DFT results

According to mBEEF, In substituting for Mg (site 2 of 3) in Mg7Sb (P-6m2) (1 in 42) has a D(E) averaged from about 0.4 eV below to about 0.4 eV above E<sub>F</sub> of 0.352 states/eV per atom.
At the HSE level, the (110) facet of CaLa<sub>4</sub>Te<sub>5</sub> (I4/mmm, tetragonal) (12.7 Å film) (remark: doubtful: it includes the strain energy of another functional's geometry) shows a specific surface energy of 0.37 J/m^2.
According to GGA-PBEsol, the neutral point defect Si<sub>i</sub> in Ge<sub>4</sub>SiC (I-4m2, tetragonal) (30-atom cell, from the pure elements) has a formation energy of -0.34 eV.
According to MS-PBEl, a neutral Ta-on-As antisite (next to 4 As, 4 Ta and 1 V) in TaVSi2As2 (P4mm) (24-atom cell, from the pure elements) (remark: doubtful: it includes the strain energy of another functional's geometry) has a formation energy of 3.08 eV.